Simulation summary

As dangling bond (backed by one Al, one Ga and one In) near the interface of Al$_{2}$O$_{3}$ on As-terminated In$_{0.5}$Ga$_{0.5}$As(001), 1.0 Å into the In0.5Ga0.5As from interface 2, the lower As-terminated (001) face of In0.5Ga0.5As against Al2O3, total charge 0, reaction: As-H + H2O → As-OH + H2
functional: DFT-r2SCAN
remark: one path at one site in one model; an end point may not be fully relaxed; the path dips below its start; not checked against measurements
initial-state energy relative to the isolated neutral passivated site and gas-phase H₂O: -0.18 eV

gas-phase dissociative ionization e⁻ + n-C3F7OCF=CF2 → CF3CF2CFOCFCF2⁺ + F + 2 e⁻, parent molecule: perfluoro(propyl vinyl ether)
functional: PBE0-D3(BJ)//ωB97X-D3(BJ)
minimum energy thermochemically required for the reaction at 0 K: 12.99 eV